DFT results

ordered Ga$_{0.25}$Al$_{0.75}$As$_{0.5}$Sb$_{0.5}$ [No. 115], Sn$_{\mathrm{Ga}}$ defect, substitution level 1/4
functional: PBEsol+D3
remark: doubtful: it includes the strain energy of another functional's geometry
substitution energy E$_{sub}$: 1.1 eV

HgGa$_{4}$Sb$_{4}$Se [No. 8], Te$_{\mathrm{Sb}}$ defect (site 4 of 4), substitution level 1/12
functional: SCAN+rVV10
remark: doubtful: it includes the strain energy of another functional's geometry
substitution energy E$_{sub}$: 0.4 eV

Ti5V3C2N2 [Cm], O substituting for C (next to 3 Ti and 3 V), 1 in 4
functional: HSE06
remark: doubtful: it includes the strain energy of another functional's geometry
substitution energy E$_{sub}$: -2.3 eV

Ag2HgSnS2Se2 [C2], Br substituting for S, 1 in 8
functional: MACE-MPA-0 (machine-learned potential)
substitution energy E$_{sub}$: -0.5 eV

Pt [I4/mmm], Au substituting for Pt, 1 in 32
functional: HSE06
remark: doubtful: it includes the strain energy of another functional's geometry
substitution energy E$_{sub}$: 0.4 eV

AgAlO$_{2}$ (silver aluminate) [No. 194], Se$_{\mathrm{Al}}$ defect, substitution level 1/8
functional: r²SCAN+rVV10
substitution energy E$_{sub}$: 10.2 eV

CuIn [No. 12], Ge$_{\mathrm{In}}$ defect (next to 6 Cu and 6 In), substitution level 1/15
functional: LDA
remark: doubtful: it includes the strain energy of another functional's geometry
substitution energy E$_{sub}$: 0.3 eV

Ba$_{2}$CuO$_{3}$ [No. 71], As$_{\mathrm{Cu}}$ defect, substitution level 1/5
functional: HSE06
substitution energy E$_{sub}$: -2.0 eV

Cd$_{6}$STe$_{5}$ [No. 156], Ga$_{\mathrm{Cd}}$ defect (site 4 of 6), substitution level 1/18
functional: HSE06
remark: doubtful: it includes the strain energy of another functional's geometry
substitution energy E$_{sub}$: 1.3 eV

Ca$_{2}$MnPd$_{3}$As$_{4}$ [No. 115], Cd$_{\mathrm{Ca}}$ defect, substitution level 1/8
functional: r²SCAN+rVV10
remark: doubtful: it includes the strain energy of another functional's geometry
substitution energy E$_{sub}$: 3.2 eV

Sc$_{3}$Zn$_{4}$Si$_{2}$ [No. 157], Ga$_{\mathrm{Si}}$ defect, substitution level 1/6
functional: MACE-MPA-0 (machine-learned potential)
substitution energy E$_{sub}$: 0.3 eV

scheelite zirconium germanate, Se$_{\mathrm{Ge}}$ defect, substitution level 1/4
functional: AM05
remark: doubtful: it includes the strain energy of another functional's geometry
substitution energy E$_{sub}$: 4.8 eV

Sr$_{5}$Au$_{4}$Ge [No. 123], Ba$_{\mathrm{Sr}}$ defect (site 3 of 3), substitution level 1/20
functional: r2SCAN
substitution energy E$_{sub}$: 0.1 eV

AuSb3Se3 [P21/m], Si substituting for Sb (next to 2 Au and 3 Se), 1 in 12
functional: PBEsol
substitution energy E$_{sub}$: 0.3 eV

RhBiS [P213], Pb substituting for Bi, 1 in 8
functional: HSE06
remark: doubtful: it includes the strain energy of another functional's geometry
substitution energy E$_{sub}$: 0.8 eV

CdZn$_{2}$S$_{3}$ [No. 186], Au$_{\mathrm{Zn}}$ defect (site 2 of 2), substitution level 1/16
functional: r²SCAN+D3(BJ)
substitution energy E$_{sub}$: 3.0 eV

bcc chromium, Y$_{\mathrm{Cr}}$ defect, substitution level 1/32
functional: OFR2
substitution energy E$_{sub}$: 3.8 eV

CuAuF5 [C2/c], Cl substituting for F (next to 1 Au), 1 in 20
functional: r²SCAN+D3(BJ)
substitution energy E$_{sub}$: 1.1 eV

Mo$_{2}$Ga$_{2}$C [No. 194], Al$_{\mathrm{Ga}}$ defect, substitution level 1/16
functional: PET-OMAD-S (machine-learned potential)
substitution energy E$_{sub}$: 0.0 eV

Mg$_{3}$Ru$_{3}$Ga$_{2}$B [No. 157], In$_{\mathrm{Ga}}$ defect, substitution level 1/6
functional: BEEF-vdW
remark: doubtful: it includes the strain energy of another functional's geometry
substitution energy E$_{sub}$: 1.1 eV

PtIn$_{2}$ [No. 225], Mn$_{\mathrm{Pt}}$ defect, substitution level 1/8
functional: r2SCAN
substitution energy E$_{sub}$: 2.2 eV

AlN (aluminum nitride) [No. 160], As$_{\mathrm{N}}$ defect (site 2 of 5), substitution level 1/35
functional: PBEsol+D4
substitution energy E$_{sub}$: 5.3 eV

Zr2ZnN [R-3m], Ti substituting for Zr, 1 in 14
functional: rev-vdW-DF2
remark: doubtful: it includes the strain energy of another functional's geometry
substitution energy E$_{sub}$: 0.0 eV

cassiterite (tin dioxide), Si$_{\mathrm{O}}$ defect, substitution level 1/16
functional: r2SCAN
substitution energy E$_{sub}$: 6.9 eV

RbCuO [No. 139], Cd$_{\mathrm{Cu}}$ defect, substitution level 1/12
functional: r²SCAN+D3(BJ)-ATM
substitution energy E$_{sub}$: 1.2 eV

BaW$_{2}$O$_{6}$ [No. 12], Mn$_{\mathrm{W}}$ defect, substitution level 1/8
functional: optB88-vdW
remark: doubtful: it includes the strain energy of another functional's geometry
substitution energy E$_{sub}$: 0.7 eV

hexagonal GaTe [P63/mmc], Be substituting for Ga, 1 in 16
functional: PET-MAD-S 1.6+D3(BJ) (machine-learned potential)
substitution energy E$_{sub}$: 0.7 eV

anatase TiO2 [I41/amd], Pd substituting for Ti, 1 in 10
functional: MACE-MPA-0 (machine-learned potential)
substitution energy E$_{sub}$: 8.9 eV

Al7P3As4 [P1], Ge substituting for As (site 4 of 4), 1 in 8
functional: GAM
remark: doubtful
substitution energy E$_{sub}$: 1.7 eV

BaMn$_{2}$Bi$_{2}$ [No. 139], Sb$_{\mathrm{Bi}}$ defect, substitution level 1/10
functional: r2SCAN
remark: not the ground state
substitution energy E$_{sub}$: -0.4 eV

TiTa$_{3}$Co$_{7}$Cu [No. 156], Fe$_{\mathrm{Co}}$ defect (next to 6 Co), substitution level 1/21
functional: r²SCAN+rVV10
remark: doubtful: it includes the strain energy of another functional's geometry
substitution energy E$_{sub}$: 0.2 eV

MgZr$_{3}$O [No. 221], B$_{\mathrm{O}}$ defect, substitution level 1/8
functional: r2SCAN
substitution energy E$_{sub}$: 4.1 eV